Calculations on C8H6N2O2Se4 in P-1 (+1.6% biaxial strain in the (100) plane) with rev-vdW-DF2 yield a hole mass (harmonic mean over directions) of 0.495 m_e.

Calculations on magnesium vanadium boride (MgV2B6) in P6/mmm with TPSS yield a calculated band gap of 0.00 eV.

With r²SCAN, we obtain for SrMn7O12 in Im-3 a volume of 10.1 Å³/atom.

Calculations on Ga3Al2P4Sb in Imm2 ((001)-plane biaxial strain: +1.5%) with evGW0@PBEsol yield a calculated smallest direct gap of 1.442 eV.